Simulation summary

FeNb2S6 [C2/m], sheet, 1 layer
functional: DFT (r2SCAN)
average DOS within approximately ±0.2 eV of the Fermi level: 0.179 states/eV per atom
spin polarization near the Fermi level: -12.28 %
max. atomic spin moment ms: 2.533 μ_B

Ba2Au4AgGa3 [P-4m2]
functional: hybrid DFT (HSE06)
average DOS within approximately ±0.4 eV of the Fermi level: 0.433 states/eV per atom

Ta2VO6 [C2/m], (010) surface, 5.6 Å film
functional: hybrid DFT (HSE06)
remark: doubtful: two programs disagree under PBEsol
net spin moment: 0.33 μ_B/atom

Ga₂MoNb₂ [P4/mbm]
functional: r2SCAN+D3(BJ)-ATM
average DOS within approximately ±0.4 eV of the Fermi level: 0.399 states/eV per atom

Ag₃Cu [P-6m2]
functional: EAM (force field)
remark: without LO-TO splitting
highest optical phonon frequency at Γ: 203 cm^-1

BiCa₂F [P4/nmm], (1 0 0) facet, 11.6 Å thick layer
functional: DFT (PBEsol)
electron affinity: 2.39 eV

CuS₃ScSn [Cmc2₁], (1 1 0) facet, 10.8 Å thick layer
functional: r2SCAN+SOC
E_vac − E_VBM: 5.24 eV

2H-molybdenum(IV) sulfide, Ga incorporated on the Mo sublattice (GaMo), sublattice concentration 1/8
functional: hybrid DFT (HSE06)
theoretical widest band gap in the vicinity of the Fermi level: 0.680 eV
theoretical HOMO-LUMO gap: 0.000 eV

Ag₂Cr₃S₈Ta [R-3m], neutral vacant Cr site (VCr), 28-atom supercell, referenced to the pure elements
functional: PET-OMat-S (machine-learned potential)
defect formation enthalpy ΔHf: 3.31 eV

Sr5Bi3 [P63/mcm], Pb substituting for Bi, 1 in 12
functional: DFT (PBEsol)
substitutional energy: 0.87 eV

TeSe5 [C2], (100) surface, 15.8 Å film
functional: HSE06@PBE
theoretical lowest direct bandgap: 1.063 eV

Al₂In₂SSe₃ [Pm]
functional: PBEsol+D3(BJ)
hole effective mass (harmonic mean over directions): 0.292 m0